{"formula": "alpha-aluminum oxide", "case": "Hf_{Al}-Va_{Al} complex, ground-state structure at each charge state q", "xc": "DD-r2SCAN", "remark": "the supercell may bias an open shell's anisotropy; not checked against measurements", "minimum principal component of the elastic dipole tensor for q = 0 (positive = expansive) [eV]": 13.6, "median of the three elastic dipole tensor eigenvalues for the defect with charge 0 (positive when the crystal tends to expand) [eV]": 22.2, "maximum eigenvalue of the elastic dipole tensor Pij for q = 0 (positive = expansive) [eV]": 29.8}